Within ωB97X-D3(BJ), gaseous LiBr (name: lithium bromide) is found to have a distance between the lithium and bromine atoms of 2.170 Å.